Simulation summary

Compound	Symmetry	System	Functional	Work function [eV]
B19 RhMo(001)	Pmma	14.3 Å thin film	HISS	4.76